MgS$_{2}$ in Pa-3 by r²SCAN → average Mg Bader charge 1.69 e, average S Bader charge -0.85 e
MnAu4In in P4/mmm by r²SCAN → average Mn Bader charge 1.07 e, average Au Bader charge -0.49 e, average In Bader charge 0.90 e
NiBa$_{2}$Ge$_{3}$ in Fmmm by r²SCAN → average Ba Bader charge 1.24 e, average Ni Bader charge -0.45 e, average Ge Bader charge -0.68 e
YAgW2O8 in P2/c by r²SCAN → average Ag Bader charge 0.79 e, average Y Bader charge 2.34 e, average W Bader charge 3.07 e, average O Bader charge -1.16 e
GaPtTa$_{6}$ in Pm-3 by r²SCAN → average Ta Bader charge 0.50 e, average Pt Bader charge -2.17 e, average Ga Bader charge -0.81 e
InYRb$_{2}$Cl$_{6}$ in P2$_{1}$/c by r²SCAN+rVV10 → average Rb Bader charge 0.87 e, average Y Bader charge 2.17 e, average In Bader charge 0.81 e, average Cl Bader charge -0.79 e
MgCrO$_{4}$·5H$_{2}$O in P-1 by r²SCAN+rVV10 → average Mg Bader charge 1.78 e, average Cr Bader charge 2.20 e, average O Bader charge -1.15 e, average H Bader charge 0.63 e
C$_{5}$H$_{5}$Ag$_{2}$Cl$_{2}$NS in P2$_{1}$/c by r²SCAN+rVV10 → average Ag Bader charge 0.52 e, average C Bader charge 0.17 e, average N Bader charge -1.36 e, average H Bader charge 0.20 e, average S Bader charge -0.19 e, average Cl Bader charge -0.66 e
Cr$_{2}$PtMnO$_{8}$ in Cmmm by r²SCAN+U → average Mn Bader charge 2.05 e, average Pt Bader charge 1.83 e, average Cr Bader charge 2.05 e, average O Bader charge -1.00 e
GaNbAu$_{2}$ in P4/mmm by r²SCAN → average Au Bader charge -0.82 e, average Nb Bader charge 1.14 e, average Ga Bader charge 0.50 e
GaRuLa in P4/nmm by r²SCAN → average La Bader charge 1.32 e, average Ru Bader charge -0.89 e, average Ga Bader charge -0.43 e
CuRh$_{3}$Ni$_{3}$ in P6$_{3}$/m by r²SCAN → average Ni Bader charge 0.11 e, average Rh Bader charge -0.17 e, average Cu Bader charge 0.17 e
CeKBr$_{3}$ in C2/m by r²SCAN+U → average K Bader charge 0.85 e, average Ce Bader charge 1.48 e, average Br Bader charge -0.78 e
C26H32B2N2P2 in P-1 by r²SCAN+rVV10 → average C Bader charge -0.09 e, average H Bader charge -0.06 e, average B Bader charge 1.72 e, average P Bader charge 1.64 e, average N Bader charge -1.31 e
Ga$_{6}$NbHf in P4/mmm by r²SCAN → average Hf Bader charge 1.27 e, average Nb Bader charge 0.71 e, average Ga Bader charge -0.33 e
molybdenum dioxide in Pnma by r²SCAN+U → average Mo Bader charge 2.35 e, average O Bader charge -1.18 e
AuHoGe in P6$_{3}$mc by r²SCAN → average Ho Bader charge 1.69 e, average Au Bader charge -1.20 e, average Ge Bader charge -0.49 e
Au$_{4}$Ca$_{3}$Sr$_{2}$ in P2$_{1}$/c by r²SCAN → average Sr Bader charge 1.35 e, average Ca Bader charge 1.35 e, average Au Bader charge -1.69 e
Y4IrTeSe2 in P2/m by r²SCAN+rVV10 → average Y Bader charge 1.74 e, average Ir Bader charge -2.51 e, average Te Bader charge -1.44 e, average Se Bader charge -1.50 e
InAg$_{5}$Sr$_{12}$ in Immm by r²SCAN → average Sr Bader charge 0.97 e, average Ag Bader charge -1.76 e, average In Bader charge -2.82 e
Ga$_{5}$MnZr in P4/mmm by r²SCAN → average Zr Bader charge 1.35 e, average Mn Bader charge 0.10 e, average Ga Bader charge -0.29 e
Ti3P-type La3Ge in P42/n by r²SCAN → average La Bader charge 0.66 e, average Ge Bader charge -1.97 e
Sr2Ir12Si7 in P-3 by r²SCAN → average Sr Bader charge 1.36 e, average Ir Bader charge -0.98 e, average Si Bader charge 1.29 e
Zn$_{2}$La$_{3}$Si$_{3}$ in Cmcm by r²SCAN → average La Bader charge 1.37 e, average Zn Bader charge -0.46 e, average Si Bader charge -1.06 e